Task: estimate the r2SCAN meta-GGA result for cubic perovskite KTaO3 (+2.4% strain applied along the [001] axis).
Answer: strain energy 9.161 meV/atom and uniaxial tensile stress (negative in compression) 9.289 GPa

Q: What does SevenNet-0+D3(BJ) (machine-learned potential) give for tetragonal NbPO5 (P4/nmm) ((100) plane strained biaxially by +1.6%, remaining dimensions unchanged)?
A: The strain energy is 4.798 meV/atom and the half-trace of the in-plane stress tensor (compression negative) is 3.683 GPa.

Q: What does r2SCAN+rVV10 give for hexagonal N (P63/mmc) (+1.5% strain applied along the [11-20] axis)?
A: The strain energy is -0.137 meV/atom and the uniaxial tensile stress (negative in compression) is 0.084 GPa.

Task: estimate the DFT (PBEsol) result for Sr2Sb2O7 weberite ((001) plane strained biaxially by -2.4%, remaining dimensions unchanged).
Answer: strain energy 18.51 meV/atom and half-trace of the in-plane stress tensor (compression negative) -9.612 GPa

Q: What does r2SCAN+rVV10 give for γ-TeO2 (-1.2% strain applied along the [100] axis)?
A: The strain energy is 0.440 meV/atom and the uniaxial tensile stress (negative in compression) is -0.780 GPa.

Q: What does r2SCAN meta-GGA give for tetragonal B2NP (P-4m2) (+1% strain applied along the [001] axis)?
A: The strain energy is 1.221 meV/atom and the uniaxial tensile stress (negative in compression) is 4.787 GPa.

Task: estimate the PET-OMAD-S (machine-learned potential) result for orthorhombic Zr2Ta2SiGe (Imma) (under biaxial strain of +2% in the (001) plane).
Answer: strain energy 12.12 meV/atom and half-trace of the in-plane stress tensor (compression negative) 5.256 GPa

Task: estimate the DFT (PBEsol) result for CdP2 (Pna21) (-1.5% uniaxial strain along [010]).
Answer: strain energy 0.958 meV/atom and uniaxial tensile stress (negative in compression) -0.885 GPa

Task: estimate the DFT (PBEsol) result for orthorhombic SrMgZn2F8 (Cmmm) ((001) plane strained biaxially by +2.4%, remaining dimensions unchanged).
Answer: strain energy 8.221 meV/atom and half-trace of the in-plane stress tensor (compression negative) 3.926 GPa

Task: estimate the r2SCAN meta-GGA result for Be2Zn3Se4Te (R3m) (-3% biaxial strain in the (11-20) plane, other dimensions held).
Answer: strain energy 20.87 meV/atom and half-trace of the in-plane stress tensor (compression negative) -5.485 GPa

Q: What does DFT (PBEsol) give for K2BaSnI6 (R3) (+0.8% uniaxial strain along [11-20])?
A: The strain energy is 0.084 meV/atom and the uniaxial tensile stress (negative in compression) is 0.073 GPa.

Q: What does DFT (PBEsol) give for tetragonal Rb2Ca2SbBi (P4mm) (+3% strain applied along the [100] axis)?
A: The strain energy is 3.483 meV/atom and the uniaxial tensile stress (negative in compression) is 0.916 GPa.

Task: estimate the DFT (PBEsol) result for tetragonal In2GaP2As (I-4m2) (under biaxial strain of -1.5% in the (001) plane).
Answer: strain energy 3.456 meV/atom and half-trace of the in-plane stress tensor (compression negative) -1.499 GPa

Task: estimate the r2SCAN meta-GGA result for orthorhombic Li3ClI2 (Imm2) ((001) plane strained biaxially by +1.5%, remaining dimensions unchanged).
Answer: strain energy 1.556 meV/atom and half-trace of the in-plane stress tensor (compression negative) 0.568 GPa

Q: What does AM05 give for orthorhombic Sr2Ru4Ge2AsP (Amm2) (under biaxial strain of +2% in the (100) plane)?
A: The strain energy is 8.586 meV/atom and the half-trace of the in-plane stress tensor (compression negative) is 3.662 GPa.

Task: estimate the r2SCAN meta-GGA result for rhombohedral Mg2SeTe (R-3m) (+0.5% strain applied along the [1-100] axis).
Answer: strain energy 0.167 meV/atom and uniaxial tensile stress (negative in compression) 0.472 GPa